We ran r²SCAN on Ag4BiF10 (silver bismuth fluoride) [I4/m] and found that its mean Ag Bader volume is 15.8 Å3, its mean Bi Bader volume is 15.9 Å3 and its mean F Bader volume is 12.8 Å3.
When Sr3Ga2P4 (strontium gallium phosphide) [C2/c] is calculated with r²SCAN, the mean Sr Bader volume is 19.8 Å3, the mean Ga Bader volume is 15.2 Å3 and the mean P Bader volume is 33.7 Å3.
When DyRh2Ge2 [I4/mmm] is calculated with r²SCAN, the mean Dy Bader volume is 16.6 Å3, the mean Rh Bader volume is 18.4 Å3 and the mean Ge Bader volume is 16.6 Å3.
When C2HCsN8 [Pc] is calculated with r2SCAN+rVV10, the mean Cs Bader volume is 35.4 Å3, the mean C Bader volume is 6.7 Å3, the mean N Bader volume is 13.6 Å3 and the mean H Bader volume is 1.9 Å3.
When Rh2PdGe2 (rhodium palladium germanide) [P4/mbm] is calculated with r²SCAN, the mean Rh Bader volume is 15.5 Å3, the mean Pd Bader volume is 16.6 Å3 and the mean Ge Bader volume is 12.4 Å3.
We ran r2SCAN+rVV10 on PoS2 [C2/m] and found that its mean Po Bader volume is 32.0 Å3 and its mean S Bader volume is 24.4 Å3.
We ran r²SCAN on the V-Mo-Cr compound V5Mo2Cr2 [P-1] and found that its mean V Bader volume is 12.0 Å3, its mean Mo Bader volume is 17.2 Å3 and its mean Cr Bader volume is 13.5 Å3.
When Rb2HgCdF6 (rubidium mercury cadmium fluoride) [Fm-3m] is calculated with r²SCAN, the mean Rb Bader volume is 26.5 Å3, the mean Hg Bader volume is 17.4 Å3, the mean Cd Bader volume is 13.7 Å3 and the mean F Bader volume is 15.9 Å3.
We ran r²SCAN on NbPd6Te (niobium palladium telluride) [P4/mmm] and found that its mean Nb Bader volume is 12.5 Å3, its mean Pd Bader volume is 16.0 Å3 and its mean Te Bader volume is 20.7 Å3.
When the Sr-Mg-Au-Sn compound Sr2MgAu4Sn3 [P-4m2] is calculated with r²SCAN, the mean Sr Bader volume is 20.3 Å3, the mean Mg Bader volume is 7.5 Å3, the mean Au Bader volume is 30.9 Å3 and the mean Sn Bader volume is 24.8 Å3.
We ran r²SCAN on KNpB12 (potassium neptunium boride) [Fm-3m] and found that its mean K Bader volume is 15.6 Å3, its mean Np Bader volume is 20.2 Å3 and its mean B Bader volume is 9.0 Å3.
We ran r2SCAN+rVV10 on C8H10CuN8O6 [P-1] and found that its mean Cu Bader volume is 10.4 Å3, its mean C Bader volume is 8.8 Å3, its mean O Bader volume is 15.1 Å3, its mean N Bader volume is 12.4 Å3 and its mean H Bader volume is 4.7 Å3.
We ran r²SCAN on Zr2AgC [Cmcm] and found that its mean Zr Bader volume is 14.6 Å3, its mean Ag Bader volume is 23.6 Å3 and its mean C Bader volume is 14.7 Å3.
When Nb2PdS6 (niobium palladium sulfide) [C2/m] is calculated with r2SCAN+rVV10, the mean Pd Bader volume is 17.1 Å3, the mean Nb Bader volume is 11.7 Å3 and the mean S Bader volume is 22.4 Å3.
When C10H9ClN2O [P-1] is calculated with r2SCAN+rVV10, the mean C Bader volume is 9.7 Å3, the mean H Bader volume is 5.9 Å3, the mean O Bader volume is 17.3 Å3, the mean N Bader volume is 11.6 Å3 and the mean Cl Bader volume is 30.1 Å3.
We ran r²SCAN on the Zr-Fe-Al compound ZrFeAl3 [Pnma] and found that its mean Zr Bader volume is 17.1 Å3, its mean Fe Bader volume is 27.8 Å3 and its mean Al Bader volume is 12.4 Å3.
When the Zr-Ti-Ir compound ZrTiIr2 [Cmcm] is calculated with r²SCAN, the mean Zr Bader volume is 13.0 Å3, the mean Ti Bader volume is 8.6 Å3 and the mean Ir Bader volume is 22.5 Å3.
We ran r²SCAN on Sr2PtRhO6 (strontium platinum rhodium oxide) [C2/m] and found that its mean Sr Bader volume is 15.2 Å3, its mean Pt Bader volume is 12.4 Å3, its mean Rh Bader volume is 10.9 Å3 and its mean O Bader volume is 11.6 Å3.
When C10H12CdCl2CuN4O7 [P-1] is calculated with r2SCAN+rVV10, the mean Cu Bader volume is 10.4 Å3, the mean Cd Bader volume is 15.6 Å3, the mean C Bader volume is 8.2 Å3, the mean O Bader volume is 17.4 Å3, the mean N Bader volume is 13.3 Å3 and the mean H Bader volume is 3.8 Å3.
We ran r²SCAN on La2GaGe (lanthanum gallium germanide) [P2_1/m] and found that its mean La Bader volume is 26.4 Å3, its mean Ga Bader volume is 27.5 Å3 and its mean Ge Bader volume is 30.0 Å3.
We ran r2SCAN+rVV10 on La4YAs5 (lanthanum yttrium arsenide) [I4/m] and found that its mean La Bader volume is 22.6 Å3, its mean Y Bader volume is 16.8 Å3 and its mean As Bader volume is 35.4 Å3.
When Sc2Rh5B2Sb [P4/mbm] is calculated with r²SCAN, the mean Sc Bader volume is 10.0 Å3, the mean Rh Bader volume is 17.0 Å3, the mean B Bader volume is 8.1 Å3 and the mean Sb Bader volume is 17.6 Å3.
When Ca2Ir2Ge (calcium iridium germanide) [C2/c] is calculated with r²SCAN, the mean Ca Bader volume is 13.8 Å3, the mean Ir Bader volume is 28.2 Å3 and the mean Ge Bader volume is 19.9 Å3.
We ran r2SCAN+rVV10 on C12H10Na2O6P2 [C2/c] and found that its mean Na Bader volume is 8.4 Å3, its mean H Bader volume is 5.3 Å3, its mean C Bader volume is 11.4 Å3, its mean P Bader volume is 3.4 Å3 and its mean O Bader volume is 18.0 Å3.
We ran r2SCAN+rVV10 on C22H18CoN2O10 [P-1] and found that its mean N Bader volume is 13.3 Å3, its mean H Bader volume is 4.2 Å3, its mean Co Bader volume is 9.5 Å3, its mean C Bader volume is 8.9 Å3 and its mean O Bader volume is 16.2 Å3.
When SnGe2As4 [P-42m] is calculated with r2SCAN+rVV10, the mean Sn Bader volume is 24.6 Å3, the mean Ge Bader volume is 20.1 Å3 and the mean As Bader volume is 26.8 Å3.
When KMnTe2 [I-4m2] is calculated with r2SCAN+rVV10, the mean K Bader volume is 22.0 Å3, the mean Mn Bader volume is 16.1 Å3 and the mean Te Bader volume is 46.4 Å3.
We ran r²SCAN on K3LuGe2O7 [P6_3/mmc] and found that its mean K Bader volume is 19.9 Å3, its mean Lu Bader volume is 11.7 Å3, its mean Ge Bader volume is 7.8 Å3 and its mean O Bader volume is 17.2 Å3.
When the Sr-Ca-Au-Ga compound Sr2CaAu4Ga3 [P-4m2] is calculated with r²SCAN, the mean Sr Bader volume is 19.9 Å3, the mean Ca Bader volume is 14.0 Å3, the mean Au Bader volume is 29.9 Å3 and the mean Ga Bader volume is 19.5 Å3.
When PuCCl [C2/m] is calculated with r2SCAN+rVV10, the mean Pu Bader volume is 19.0 Å3, the mean C Bader volume is 12.1 Å3 and the mean Cl Bader volume is 28.9 Å3.
When NbVIr2Ge2 (niobium vanadium iridium germanide) [Pm] is calculated with r²SCAN, the mean Nb Bader volume is 13.8 Å3, the mean V Bader volume is 10.6 Å3, the mean Ir Bader volume is 22.6 Å3 and the mean Ge Bader volume is 16.5 Å3.
When TiMnCoSi (titanium manganese cobalt silicide) [F-43m] is calculated with r²SCAN, the mean Ti Bader volume is 8.6 Å3, the mean Mn Bader volume is 11.7 Å3, the mean Co Bader volume is 12.5 Å3 and the mean Si Bader volume is 13.0 Å3.